DFT results

Compound & Space group & Case & Method & Mean distance to the nearest neighbour [Å] & Distance between the film's outermost nuclei [Å] & Shortest distance between two atoms [Å] \\
\hline
(110) RuAl2 surface & #139 & 8.9 Å thick & r²SCAN & 2.549 & 6.681 & 2.513 \\